Simulation summary

PtZrSi2 (R-3m, No. 166) by hybrid DFT (HSE06) => lowest optical-branch frequency at the BZ center (negative for an imaginary mode) 133.5 cm-1
chromium ditelluride (CrTe2) (P63/mmc, No. 194) by DFT (LDA) (remark: not the ground state; doubtful) => lowest optical-branch frequency at the BZ center (negative for an imaginary mode) 17.25 cm-1
Li2KF3 (Immm, No. 71), (010)-plane biaxial strain: +0.8% by DFT (r2SCAN) => lowest optical-branch frequency at the BZ center (negative for an imaginary mode) 130.5 cm-1
Pt3Co (C2/m, No. 12), (001) in-plane biaxial strain of +3.6%, no out-of-plane cell relaxation by hybrid DFT (HSE06) => lowest optical-branch frequency at the BZ center (negative for an imaginary mode) 70.48 cm-1
Al4Ga4TeSe7 (P3m1, No. 156), [11-20] axis strained uniaxially by +2% by PET-MAD-S 1.6+D3(BJ) (machine-learned potential) => lowest optical-branch frequency at the BZ center (negative for an imaginary mode) 11.93 cm-1
NiSnF6 (R-3), -2% uniaxial strain along [0001] by hybrid DFT (HSE06) => lowest optical-branch frequency at the BZ center (negative for an imaginary mode) 93.94 cm-1
vanadium nitride (VN) (P-62m, No. 189), in the TiN lattice by DFT (r2SCAN) => lowest optical-branch frequency at the BZ center (negative for an imaginary mode) 214.1 cm-1
GaBP2 (R3m, No. 160) by PET-OMAD-S+D3(BJ) (machine-learned potential) => lowest optical-branch frequency at the BZ center (negative for an imaginary mode) 110.5 cm-1, lattice thermal conductivity at 300 K, averaged over x, y and z 59.74 W/mK, κ_L perpendicular to c at 300 K 62.78 W/mK, κ_L,c(300 K) 53.67 W/mK, mean phonon thermal conductivity κ_ph at 300 K, excluding phonon-isotope scattering 64.26 W/mK
BaKAs (F-43m, No. 216) by hybrid DFT (HSE06) => lowest optical-branch frequency at the BZ center (negative for an imaginary mode) 103.9 cm-1
HfAg3LiSe4 (P-43m, No. 215) by DFT (PBEsol) => lowest optical-branch frequency at the BZ center (negative for an imaginary mode) 34.81 cm-1, average high-frequency dielectric constant 6.292, n_avg (long-wavelength limit, mean over directions) 2.508, refractive index difference n_e − n_o 0.000
Rb2NaCaF6 (Fm-3m), at 9 GPa by hybrid DFT (HSE06) => lowest optical-branch frequency at the BZ center (negative for an imaginary mode) -51.57 cm-1
Ge2Bi2O5 (P-3m1, No. 164) by DFT (LDA) => lowest optical-branch frequency at the BZ center (negative for an imaginary mode) -240.2 cm-1